Calculated properties

When P on Si's site in Si2N2O [Cmc21] (net spin 0 μB at charge -1 and 1 μB at charge -2) is calculated with hybrid DFT (HSE06) (remark: it has rearranged away from the named sites; one charge is never the lowest (negative U)), the transition level above valence band (-1/-2) is 6.34 eV and the transition level below conduction band (-1/-2) is 0.25 eV.

We ran DD-r2SCAN on a Bi-on-Al substitution in α-Al2O3 [#167] (spin magnetic moments of 1 and 0 μB in charge states -1 and -2, respectively) and found that its transition level above valence band (-1/-2) is 8.40 eV and its transition level below conduction band (-1/-2) is 1.74 eV.

We ran DFT (r2SCAN) on substitutional silicon on the boron site (Si_B) in h-BN (net spin 0 μB at charge +1 and 1 μB at charge 0) (remark: this method missed its lab check) and found that its transition level above valence band (+1/0) is 2.86 eV and its transition level below conduction band (+1/0) is 1.92 eV. In experiments on BN (h-BN, P63/mmc), the defect level below the conduction band is 1.2 eV (film, for Si, donor, approximate, measured above 700 K, temperature-dependent resistivity). In experiments on BN (hexagonal, P63/mmc), the defect level below the conduction band is 1.2 eV (film, for Si, donor, measured above 700 K, temperature-dependent resistivity).

We ran r2SCAN with HSE06 band edges on substitutional rhenium on the hafnium site (Re_Hf) in HfSiO₄ [I4₁/amd] (remark: spin-orbit coupling matters here, and is left out; less sure for a partly filled d or f shell; the carriers may be the host's own; a charge may not be stable; the host's gap may be too narrow) and found that its transition level above valence band (-2/-3) is 6.56 eV and its transition level below conduction band (-2/-3) is 0.69 eV.

We ran HISS on substitutional carbon on the sulfur site (C_S) in tungstenite (WS₂) [P6₃/mmc] (net spin 0 μB at charge 0 and 1 μB at charge -1) (remark: this method missed its lab check) and found that its transition level above valence band (0/-1) is 0.44 eV and its transition level below conduction band (0/-1) is 1.20 eV.

When an additional antimony atom in an amorphous SiBCN matrix containing 8% hydrogen (mean over cells' lowest sites) is calculated with DFT (r2SCAN) (remark: not checked against measurements; the glass is a bond-switching model; the guest binds to a flaw of the glass in some cells; charge or spin leaves the guest in some cells; an electronic state is unsure), the transition level above valence band (0/-1) is 1.64 eV.

When substitutional iodine on the arsenic site (I_As) in Al₄Sb₃As [P4̄3m] (an ordered alloy) is calculated with G0W0@r2SCAN + r2SCAN+rVV10 relaxation energies (remark: spin-orbit coupling matters here, and is left out; a charge may not be stable; not converged with the cell's size; not checked against measurements), the transition level above valence band (+2/+1) is 1.28 eV and the transition level above valence band (+1/0) is 1.37 eV.

When substitutional scandium on the titanium site (Sc_Ti) in rhombohedral BaTiO₃ [R3m] is calculated with hybrid DFT (HSE06) (remark: less sure for a partly filled d or f shell; the host's gap is unsure; not checked against measurements), the transition level above valence band (+1/-1) is 0.71 eV and the transition level below conduction band (+1/-1) is 3.44 eV.